Calculated properties

HSE run on Sc2(SO3)3 in P6_3/m, #176 finished: calculated least direct gap = 5.23 eV, calculated band gap with spin-orbit coupling = 5.11 eV
HSE run on C12H14N2O8S2 in P21/c finished: calculated least direct gap = 4.73 eV, calculated band gap with spin-orbit coupling = 4.69 eV
r²SCAN run on Rb2TaOF5 in I4mm finished: electron mass (in the ab plane) = 13 m_e
r²SCAN run on Pd2Au2Zn in C2/m, #12 finished: interband ε2 (3 eV) = 9.7, interband ε2 (5 eV) = 5.5
r²SCAN+rVV10 run on RbBaVSe4 in P2_1/m, #11 finished: electrons per atom (filled shells, Rb 4p) = 6.0, band centre from the valence band top (filled shells, Rb 4p) = -10.42 eV, electrons per atom (filled shells, Ba 5p) = 6.0, band centre from the valence band top (filled shells, Ba 5p) = -12.50 eV, electrons per atom (filled shells, V 3d) = 3.8, band centre from the valence band top (filled shells, V 3d) = -2.26 eV
r²SCAN+rVV10 run on CsAu2AsSe4 in I222, #23 finished: nearest neighbours (As–Se) = 2.36 Å, nearest neighbours (Au–Se) = 2.42 Å, nearest neighbours (Cs–Se) = 3.67 Å
r²SCAN run on CoNi in P-6m2, #187 finished: resistivity times mean free path along worst axis = 6.76 ×10⁻¹⁶ Ω m², spin polarisation of current = 47 %
r²SCAN run on Y2HfN3 in Immm, #71 finished: mean Bader basin volume (Y) = 12.7 Å³, mean Bader basin volume (Hf) = 11.7 Å³, mean Bader basin volume (N) = 14.5 Å³
r²SCAN shifted to the HSE06 gap run on RbMg2Zn2P3 in R-3m finished: refractive index at 589 nm (across c) = 3.05, refractive index at 589 nm (along c) = 3.66
r²SCAN run on Sr3Ga4O9 in P-1 finished: distance to the next valence band = 0.04 eV
r²SCAN run on Mo9NiSi6 in I-42m, #121 finished: mean Bader basin volume (Mo) = 14.5 Å³, mean Bader basin volume (Ni) = 11.2 Å³, mean Bader basin volume (Si) = 13.6 Å³
r²SCAN run on Pd3CuAu4 in C2/m, #12 finished: states at Fermi level with spin-orbit coupling = 0.33 per eV per atom